When a nearest-neighbor Al_Hf–Ti_Hf pair in monoclinic HfO2 (charge 0, spin 1/2, about C1 symmetry, nucleus: O with 1 Al at 1.85 Å and 2 Hf at 2.03 to 2.13 Å, 2.68 Å from the atom with the most spin) is calculated with HSE06 (remark: a lower, rearranged state exists), the oxygen-17 hyperfine interaction tensor eigenvalue closest to zero is -0.91 MHz, the principal component of A(¹⁷O) with the second-largest magnitude is -0.98 MHz, the principal component of A(¹⁷O) with the largest absolute value is -16.8 MHz and the core spin-polarisation contribution to A_iso(¹⁷O) is 4.17 MHz.
We ran HSE06 on Ga on Al's site next to Mg on Al's site in θ-Al2O3 (C2/m) (charge +1, spin 1, on the Al site with 4 O at a mean 1.77 Å and the Al site with 6 O at a mean 1.93 Å, about C1 symmetry, nucleus: O with 3 Al at 1.77 to 1.87 Å, 2.63 Å from the atom with the most spin) and found that its oxygen-17 hyperfine interaction tensor eigenvalue closest to zero is 0.03 MHz, its principal component of A(¹⁷O) with the second-largest magnitude is 0.05 MHz, its principal component of A(¹⁷O) with the largest absolute value is -15.5 MHz and its core spin-polarisation contribution to A_iso(¹⁷O) is 4.17 MHz.
We ran HSE06 on Mn on Ti's site in rutile TiO2 (P42/mnm) (charge +1, spin 2, about C1 symmetry, nucleus: O with 3 Ti at 1.94 to 1.99 Å, 4.13 Å from the atom with the most spin, mean of 4 alike) (remark: a lower, rearranged state exists) and found that its oxygen-17 hyperfine interaction tensor eigenvalue closest to zero is -0.01 MHz, its principal component of A(¹⁷O) with the second-largest magnitude is -0.09 MHz, its principal component of A(¹⁷O) with the largest absolute value is -3.35 MHz and its core spin-polarisation contribution to A_iso(¹⁷O) is 0.80 MHz.
When Pd_Zr in monoclinic ZrO2 (P21/c) (charge -3, spin 1/2, about C1 symmetry, nucleus: O with 3 Zr at 2.06 to 2.20 Å and 1 Pd at 2.12 Å, 2.12 Å from the atom with the most spin) is calculated with HSE06, the oxygen-17 hyperfine interaction tensor eigenvalue closest to zero is -29.1 MHz, the principal component of A(¹⁷O) with the second-largest magnitude is -29.5 MHz, the principal component of A(¹⁷O) with the largest absolute value is -46.5 MHz and the core spin-polarisation contribution to A_iso(¹⁷O) is 3.75 MHz.